Calculations on a (100) slab of neptunium gold silicide NpAu₂Si₂ [I4/mmm, no. 139] (4.2 Å thin film) with hybrid DFT (HSE06) yield a net magnetic moment of 0.81 μB/atom. Calculations on a neutral Li vacancy in RbLiSe [P4/nmm] (24-atom cell) with hybrid DFT (HSE06) yield a theoretical widest gap near the Fermi level of 3.140 eV, a theoretical gap between filled and empty levels of 0.000 eV, a net spin moment of the cell of 0.995 μB and a largest spin moment on one atom of 0.142 μB. Calculations on a neutral C interstitial in SrGaSi [I41md] (30-atom cell, from the pure elements) with AM05 (remark: doubtful: it includes the strain energy of another functional's geometry) yield a formation energy of 2.08 eV. With DFT (PBEsol), we obtain for the titanium silver sulfide Ti₃Ag₃S₈ [R3̄m, no. 166] a bulk modulus of 84 GPa. With DFT (r2SCAN), we obtain for a Sn atom occupying an Al lattice site in Nb-Al compound Nb₄Al₃ [Cmmm, no. 65] (1 of 12 replaced) a substitution energy of 1.13 eV. With DFT (LDA), we obtain for TlMnVCl6 [P312] a density of states within about 0.4 eV of the Fermi level of 0.462 states/eV per atom, a spin polarisation near the Fermi level of 100 % and a largest spin moment on one atom of 4.405 μB. With DFT (r2SCAN), we obtain for a (001) slab of sodium copper zirconium telluride NaCuZrTe₃ [Pnma, no. 62] (16.3 Å thin film) a surface energy of 0.29 J/m2. With r2SCAN+rVV10, we obtain for an As atom occupying a Te lattice site (site 1 of 4) in WSTe [P1, no. 1] (1 of 8 replaced) a substitution energy of 0.45 eV. Calculations on Sr substituting for Ca in CaCuPtGe2 [I-4m2] (1 in 5) with DFT (r2SCAN) yield a lattice constant a of 4.239 Å, a lattice constant c of 10.21 Å, a mean distance from the doped site to its 16 nearest neighbours of 3.301 Å and a change in volume per atom of 1.255 %. Calculations on a (111) slab of rubidium manganese iodide Rb₂MnI₆ [Fm3̄m, no. 225] (19.2 Å thin film) with WC yield a largest spin moment on one atom of 3.151 μB. Calculations on the Ru-Pt compound RuPt [P4/mmm, no. 123] with DFT (r2SCAN) yield a formation energy of 0.08 eV/atom. With hybrid DFT (HSE06), we obtain for the lanthanum yttrium oxide La₃YO₆ [R3̄, no. 148] a lattice constant a of 10.11 Å and a lattice constant c of 11.77 Å. Calculations on a 2D form of scandium oxybromide [Pmmn, no. 59] (1-layer slab) with HSE06+D3(BJ) yield an ionization energy of 8.07 eV. With DFT (PBEsol), we obtain for a (100) slab of Mg-Pt-In compound MgPtIn₄ [I4/mcm, no. 140] (6.9 Å thin film) (remark: doubtful) a density of states within about 0.2 eV of the Fermi level of 0.448 states/eV per atom. With DFT (PBEsol), we obtain for LaBS₃ [P2₁/m, no. 11] a volume of 20.9 Å³/atom. Calculations on V₂CS₂ [P3̄m1, no. 164] with rVV10 yield a volume of 13.9 Å³/atom. Calculations on a neutral missing Sn atom in Zn-Sn compound ZnSn₂ [Fm3̄m, no. 225] (periodic cell with 24 atoms) with DFT (r2SCAN) (remark: doubtful) yield a density of states within about 0.4 eV of the Fermi level of 0.405 states/eV per atom. Calculations on a Cu atom occupying an Ag lattice site in Sr-Ir-Ag-Sn compound Sr₂Ir₃AgSn₄ [P4̄m2, no. 115] (1 of 4 replaced) with DFT (PBEsol) yield a density of states within about 0.4 eV of the Fermi level of 0.601 states/eV per atom. With DFT (PBEsol), we obtain for a (100) slab of Sc₄SiTe₃ [I4/mmm, no. 139] (14.2 Å thin film) a density of states within about 0.2 eV of the Fermi level of 0.548 states/eV per atom. With DFT (PBEsol), we obtain for S substituting for Cl in K4HClBr2 [P2/m] (1 in 4) a substitution energy of 3.37 eV. With DFT (r2SCAN), we obtain for a neutral missing Sr atom in strontium magnesium iridium antimonide Sr₂MgIr₄Sb₃ [P4̄m2, no. 115] (pure-element reservoirs, 30-atom supercell) a formation energy of 3.36 eV. With DFT (r2SCAN), we obtain for the neutral In self-interstitial in zinc indium tin oxide ZnIn₂SnO₆ [R3, no. 146] (pure-element reservoirs, 40-atom supercell) (remark: doubtful) a formation energy of 5.10 eV. Calculations on a (010) slab of Zr-Ti-Nb compound ZrTi₂Nb₆ [C2/m, no. 12] (6.9 Å thin film) with hybrid DFT (HSE06) yield a work function of 4.64 eV. Calculations on InAlPAs [Cm] with PET-OMAD-S (machine-learned potential) yield a volume of 24.0 Å³/atom.